Computed values

Crystal, Symmetry, System, Method, Remark, Result, experimental value
Mo₃NbSe₈, "Pmm2, #25", -, r2SCAN+D3(BJ), -, density of states within about 0.4 eV of the Fermi energy 0.257 states/eV per atom, -
TaSiC2, P3m1, "In substituting for Ta (site 2 of 4), 25% In", DFT-PBEsol, -, density of states within about 0.4 eV of the Fermi energy 0.249 states/eV per atom, -
SnAlLi₅Ag, "R3m, #160", "In-for-Ag substitution (In_Ag), on 1 of 4 sublattice sites", DFT-PBEsol, -, density of states within about 0.4 eV of the Fermi energy 0.303 states/eV per atom, -
Co₈FeSe₈, "Fm3̄m, #225", -, DFT-PBE, -, density of states within about 0.4 eV of the Fermi energy 0.563 states/eV per atom, -
Al₃CuNiPt, "P4mm, #99", -, revTPSS, -, density of states within about 0.4 eV of the Fermi energy 0.302 states/eV per atom, -
VNbS4, P-6m2, -, DFT (r2SCAN), -, density of states within about 0.4 eV of the Fermi energy 0.442 states/eV per atom; DOS spin polarization near EF 4.66 %; maximum spin magnetic moment on a single atom 0.997 Bohr magnetons, -
Al₄NiPt₃, "R3, #146", "Zn-for-Ni substitution (Zn_Ni), on 1 of 4 sublattice sites", revPBE, -, density of states within about 0.4 eV of the Fermi energy 0.151 states/eV per atom, -
WNbTa₈C₁₀, "P2/m, #10", -, LAK, -, density of states within about 0.4 eV of the Fermi energy 0.325 states/eV per atom, -
cobalt distannide (CoSn₂), "I4/mcm, #140", -, DFT-PBEsol, -, density of states within about 0.4 eV of the Fermi energy 0.537 states/eV per atom, -
Si₄GeSn₃, "P2, #3", "Bi-for-Si substitution (Bi_Si) (site 1 of 3), doped with 25% bismuth", DFT-PBE, -, density of states within about 0.4 eV of the Fermi energy 0.222 states/eV per atom, -
W₂NbTaSe₈, "P6̄m2, #187", -, LAK, -, density of states within about 0.4 eV of the Fermi energy 0.348 states/eV per atom, -
Ga₂Cr₃Nb₃, "R32, #155", -, DFT-PBEsol, doubtful, density of states within about 0.4 eV of the Fermi energy 1.051 states/eV per atom, -
Mn₃Cd₂ZnTe₆, "P312, #149", -, DFT (LDA), not the ground state, density of states within about 0.4 eV of the Fermi energy 0.510 states/eV per atom; DOS spin polarization near EF -6.13 %; maximum spin magnetic moment on a single atom 4.038 Bohr magnetons, -
Sn₃C₂Ge, "P3m1, #156", "neutral interstitial Cu (Cuᵢ), simulation box of 24 atoms", SCAN, -, density of states within about 0.4 eV of the Fermi energy 0.209 states/eV per atom, -
Ti₅W₂HfC₈, "C2/m, #12", -, DFT (r2SCAN), -, density of states within about 0.4 eV of the Fermi energy 0.249 states/eV per atom, -
Heusler GaMnCo₂, "Fm3̄m, #225", -, DFT-PBE, -, density of states within about 0.4 eV of the Fermi energy 0.638 states/eV per atom; DOS spin polarization near EF 57.64 %; maximum spin magnetic moment on a single atom 2.647 Bohr magnetons, "ordered moment 3 μB (L21, for Mn)"
B1 yttrium monoselenide, -, -, DFT-PBEsol, -, density of states within about 0.4 eV of the Fermi energy 0.458 states/eV per atom, -
AgCuRu, "I4mm, #107", "neutral Cu antisite on the Ru site (Cu_Ru), simulation box of 27 atoms", DFT-PBEsol, -, density of states within about 0.4 eV of the Fermi energy 0.798 states/eV per atom, -
LiGe, "I4₁/amd, #141", -, DFT-PBE, -, density of states within about 0.4 eV of the Fermi energy 0.221 states/eV per atom, -
TaW2Si6, C2/m, "neutral Si vacancy (next to 5 Si and 5 W), 27-atom cell", DFT (r2SCAN), -, density of states within about 0.4 eV of the Fermi energy 0.309 states/eV per atom, -
Al₆Ni₂IrRu₃, "P4mm, #99", -, DFT-PBE, -, density of states within about 0.4 eV of the Fermi energy 0.373 states/eV per atom, -
NiTi₃Si₄, "Pmc2₁, #26", "Ta-for-Ti substitution (Ta_Ti) (site 3 of 3), doped with 16.7% tantalum", DFT-PBEsol, -, density of states within about 0.4 eV of the Fermi energy 0.548 states/eV per atom, -
Rh2CoNiAl4, P4/mmm, -, DFT-PBE, -, density of states within about 0.4 eV of the Fermi energy 0.473 states/eV per atom; DOS spin polarization near EF 4.20 %; maximum spin magnetic moment on a single atom 0.164 Bohr magnetons, -
Ir₄ScLa, "F4̄3m, #216", -, DFT-PBEsol, -, density of states within about 0.4 eV of the Fermi energy 0.750 states/eV per atom, -